Calculated properties

the dissociation of adsorbed CH₂OH into adsorbed HCHO and adsorbed H on the Ru/Si-terminated (110) surface of CsCl-type RuSi was studied in harmonic transition-state theory on optB88-vdW//rev-vdW-DF2 (remark: the same calculation in rev-vdW-DF2 missed its lab check on barriers), where its log10 of the forward rate constant in s⁻¹ (200 °C) equals 7.6, its log10 of the forward rate constant in s⁻¹ (300 °C) equals 8.4, its log10 of the forward rate constant in s⁻¹ (400 °C) equals 9.1 and its log10 of the backward rate constant in s⁻¹ (300 °C, per site at unit coverages) equals 4.7. Within rev-vdW-DF2, the overall ALD reaction Mo(CH₂CHCH₂)₄(g) + 2 CH₃CH(CH₃)OH(g) → Mo(s) + 2 CH₃C(CH₃)O(g) + 4 CH₃CHCH₂(g) (remark: this method missed its lab check, putting depositions too far uphill) is found to have an electronic reaction energy of -0.64 eV, a reaction free energy with each gas at 1 bar (200 °C) of -3.98 eV, a reaction free energy with each gas at 1 bar (300 °C) of -4.62 eV and a reaction free energy with each gas at 1 bar (400 °C) of -5.25 eV. Within ωB97M-V/SMD//B3LYP-D4, the fifth transition state in the aqueous cleavage of the Si-N bond of Si(SiH3)(NH2)2-NHSiH3 (a cluster model of silicon-rich nitride) by HF2⁻ (3 further explicit waters, etchant at 1 mol/L, associative path; at this point: Si-N breaks) is found to have a Si-N Wiberg bond order (bond to the leaving group) of 0.14, an intrinsic atomic orbital charge on the central Si of 1.53 e and an intrinsic atomic orbital charge on the leaving N of -0.98 e. Within PBEsol, tetragonal (P42/nmc) ZrO2 with Ga on 6.25% of the cation sites and compensating vacancies on 1.56% of the O sites (stress-free, one quasi-random Zr30Ga2O63 cell) (remark: the same calculation in r2SCAN+rVV10 missed its lab check) is found to have an energy relative to the polar Pca21 phase of -4.0 meV per formula unit. Within r2SCAN+rVV10, the reaction O-H* + MoF6 → O-MoF5* + HF at a full inhibitor layer of acetic acid (bound by AcOH + OH* → C2H3O2* + H2O; 3.4 per nm²), less one molecule per cell, on a-SiO₂ slab with 4.1 surface OH per nm² (1.45 nm² supercell) (remark: one patch of a glass that a learned potential made; the slab has a lower form) is found to have a Bader charge of the reacting O atom at the transition state of -1.38 e, a Bader charge of the reacting H atom at the transition state of 0.71 e, a Bader charge of the reacting Mo atom at the transition state of 3.18 e and a Bader charge of the reacting F atom at the transition state of -0.68 e. The etch step (*Ge)(*GeH)(*Si)SiH + HF(g) → (*Ge)(*GeH)SiHF + *SiH (HF breaking the Si-Si back bond) on Si₀.₅Ge₀.₅(100)-(2×1):H (one H per dimer atom) (initial d(Si–H) = 1.49 Å, d(Si–Si) = 2.36 Å, d(Si–Ge) = 2.40 and 2.45 Å at the reacting Si, 2.36 Å bond cleaved, 1.22 nm² supercell) was studied in transition-state theory on r2SCAN+rVV10 (remark: this method missed its lab check on barriers; one random arrangement of the alloy), where its log10 of the rate of crossing the barrier in s⁻¹ (from the gas at 1 Torr, per free site, 25 °C) equals -18.5, its log10 of the rate of crossing the barrier in s⁻¹ (from the gas at 1 Torr, per free site, 250 °C) equals -9.1, its log10 of the rate of crossing the barrier in s⁻¹ (from the gas at 1 Torr, per free site, 600 °C) equals -4.0, its log10 of the rate constant of crossing the barrier in s⁻¹ (from the adsorbed state, 25 °C) equals -12.9 and its log10 of the rate constant of crossing the barrier in s⁻¹ (from the adsorbed state, 250 °C) equals -2.2. The reaction SnH4(g) + H* → SnH3* + H2(g) (exchange with a surface group; the molecule's Sn atom gives one of its own H atoms to the leaving group, and takes the surface's) at a surface Si atom on H-terminated Si(001)-(2×1) (2.36 nm² surface cell) was studied in RPBE//r2SCAN+rVV10 (remark: not checked against measurements), where its adsorption energy before reaction (negative if bound) equals 0.22 eV, its reaction energy (from the separated reactants to the separated products) equals -0.23 eV, its reaction energy (from the separated reactants to the adsorbed products, before desorption) equals -0.23 eV and its desorption energy of the gaseous product equals 0.00 eV. Within ωB97X-D3(BJ), gaseous MoF3Cl2 (name: dichlorotrifluoromolybdenum) is found to have a Hirshfeld charge on the Mo atom of 0.91 e, a least positive Hirshfeld charge on one F atom of -0.26 e, a most positive Hirshfeld charge on one F atom of -0.17 e, a least positive Hirshfeld charge on one Cl atom of -0.20 e, a most positive Hirshfeld charge on one Cl atom of -0.10 e and a Hirshfeld spin population on the Mo atom of 0.76.